DFT results

Crystal; Space group; System; Functional; Remark; Result
WFe2Al; Fm-3m; (110) surface, 8.3 Å film; vdW-DF; "not the ground state; doubtful: it includes the strain energy of another functional's geometry"; E_surf 2.3 J m⁻²
GaInN2; P3m1, trigonal; point defect C_N (next to 4 Ga), 6.25% C-doped, at a (0001) biaxial strain of +2.4% (ordered structure's axes); PBE+D3(BJ); doubtful; "total spin magnetic moment of the cell 0.304 μB; maximum local spin moment 0.096 μB"